Simulation summary

Si0.5Ge0.5(001)/SiO2 interface with Si0.5Ge0.5 pseudomorphically strained to Si, Si dangling bond (backed by two Si and one Ge, a centre of the Pb family) near the interface, 0.9 Å into the Si0.5Ge0.5 from interface 1, total charge 0, reaction: Si-H → H in one of that atom's back bonds by RPBE (remark: one path at one site in one model; the same calculation in HSE06 missed its lab check) -> Ea (forward) 1.58 eV, energy of the transition state relative to the final state 0.03 eV, reaction energy ΔEr (EFS − EIS) 1.55 eV
regular Si–O bond near the interface of orthorhombic-phase HfO2(100) on amorphous SiO2, 0.6 Å into the amorphous SiO2 from interface 1, total charge 0, reaction: among the atoms of Si-O + H2O, a step that breaks Hf-O, Hf-O and O-H and forms Hf-O and O-H by r2SCAN+rVV10 (remark: one path at one site in one model; a more direct path may be much lower; not checked against measurements) -> Ea (forward) 1.86 eV, energy of the transition state relative to the final state 0.35 eV
Si dangling bond (two O neighbors and one Si neighbor) near the interface between SiO2 and Si0.75Ge0.25(110) pseudomorphically strained to Si, 1.4 Å into the amorphous SiO2 from interface 1, total charge 0, reaction: Si-Cl + H2O → Si-OH + HCl by r2SCAN (remark: one path at one site in one model; a higher saddle may be missing; not checked against measurements) -> Ea (forward) 1.04 eV, energy of the transition state relative to the final state 1.07 eV
an O vacancy near the interface of La-doped HfO2/SiO2 on Si(001), 1.0 Å into the amorphous HfO2 from interface 2, the first interface of SiO2 with HfO2, total charge +1, reaction: H in the O vacancy → the vacancy + H on a nearby anion by HSE06 (remark: one path at one site in one model; an end point may not be fully relaxed; may include a change elsewhere in the stack; the path dips below its start; not checked against measurements) -> Ea (forward) 1.30 eV, reaction energy ΔEr (EFS − EIS) 0.64 eV
missing O atom near the interface of a SiO2 film on Si(110), 2.6 Å into the amorphous SiO2 from interface 1, total charge 0, reaction: Si-Si + a free H atom → Si• + H-Si, or a bridge of H by LC-ωPBE (remark: one path at one site in one model; not checked against measurements) -> Ea (forward) 1.88 eV, energy of the transition state relative to the final state 3.13 eV, reaction energy ΔEr (EFS − EIS) -1.25 eV
vacant O site near the boundary between Al2SiO5 and GaN(0001), 1.1 Å into the amorphous Al2SiO5 from interface 2, the N face, (000-1), of GaN against Al2SiO5, total charge +1, reaction: H in the O vacancy → the vacancy + H on a nearby anion by r2SCAN (remark: one path at one site in one model; may include a change elsewhere in the stack; not checked against measurements) -> Ea (forward) 2.36 eV, energy of the transition state relative to the final state 1.73 eV, reaction energy ΔEr (EFS − EIS) 0.63 eV
O vacancy in the near-interface region of the SiO2/4H-SiC stack with polar interfaces, model 3, 0.6 Å into the amorphous SiO2 from interface 2, the C face, (000-1), of 4H-SiC against SiO2, total charge 0, reaction: Si-C + H2 → Si-H + H-C by RPBE (remark: one path at one site in one model; may include a change elsewhere in the stack; not checked against measurements) -> Ea (forward) 2.72 eV, energy of the transition state relative to the final state 2.16 eV, reaction energy ΔEr (EFS − EIS) 0.56 eV
•N≡Al3 center near the interface of Al2O3 on Al0.25Ga0.75N(0001), 1.1 Å into the Al0.25Ga0.75N from interface 2, the N face, (000-1), of Al0.25Ga0.75N against Al2O3, total charge 0, reaction: N-H + H′2 → N-H′ + HH′ by r2SCAN (remark: one path at one site in one model; not checked against measurements) -> Ea (forward) 1.98 eV, energy of the transition state relative to the final state 1.98 eV, reaction energy ΔEr (EFS − EIS) 0.00 eV
a regular Si-O bond near the interface of amorphous Hf0.5Zr0.5O2 on amorphous SiO2, 1.5 Å into the amorphous SiO2 from interface 1, total charge 0, reaction: Si-O + H2 → Si-H + H-O by HSE06 (remark: one path at one site in one model; not checked against measurements) -> Ea (forward) 0.70 eV, energy of the transition state relative to the final state 1.00 eV, reaction energy ΔEr (EFS − EIS) -0.30 eV
V_O near the interfaces of SiO2 on polar-terminated GaN, 3.0 Å into the amorphous SiO2 from interface 1, the Ga face, (0001), of GaN against SiO2, total charge 0, reaction: Si-Si + H2O → Si-OH + H-Si by HSE06 (remark: one path at one site in one model; may include a change elsewhere in the stack; not checked against measurements) -> Ea (forward) 1.10 eV, energy of the transition state relative to the final state 1.79 eV, reaction energy ΔEr (EFS − EIS) -0.69 eV
Ge DB with Ge_2O backbonding near the GeO2/Ge(001) interface, 0.9 Å into the Ge from interface 1, total charge 0, reaction: Ge• + NH3 → Ge-NH2 + H by r2SCAN+rVV10 (remark: one path at one site in one model; the bonds that change differ from those named; the released atom ends up bonded, not free; not checked against measurements) -> Ea (forward) 1.58 eV, energy of the transition state relative to the final state 0.17 eV, reaction energy ΔEr (EFS − EIS) 1.42 eV